DFT results

Task: estimate the HSE result for Mg<sub>5</sub>TeSe<sub>4</sub> (Immm, orthorhombic) (+1% biaxial strain in the (100) plane).
Answer: lattice parameter a 3.901 Å, lattice constant b 5.622 Å, c lattice constant 19.85 Å, ρ 4.311 g/cm^3, mean nearest-neighbor separation 2.727 Å and shortest Se–X distance (X in the first shell) 2.697 Å

Task: estimate the PET-OMat-S (machine-learned potential) result for Br2 I1 Li1 (R3̄m).
Answer: lowest optical phonon frequency at Γ (imaginary shown as negative) 43.71 cm⁻¹

Task: estimate the GGA-PBEsol result for β′-TaRu (remark: doubtful: two programs disagree under PBEsol).
Answer: extinction coefficient at 193 nm 3.209

Task: estimate the GLLB-SC result for spinel ZnGa<sub>2</sub>O<sub>4</sub> (-0.8% uniaxial strain along [001]) (remark: doubtful).
Answer: harmonic average of the effective mass of holes over crystal directions 1.606 mₑ

Q: What does MACE-MPA-0 (machine-learned potential) give for Ta<sub>2</sub>Au<sub>2</sub>C (R-3m, rhombohedral)?
A: The E<sub>form</sub> is -0.4 eV per atom.

Q: What does PBEsol+D3 give for C9H7P3 (P-1)?
A: The calculated minimum vertical band gap is 1.367 eV.

Task: estimate the r2SCAN+rVV10 result for Y<sub>6</sub>CuAuAl<sub>4</sub> (I4/mmm, tetragonal).
Answer: E<sub>form</sub> -0.5 eV per atom

Task: estimate the GGA-PBEsol result for AgAlSiS4 (C2).
Answer: calculated VBM–CBM gap 2.0 eV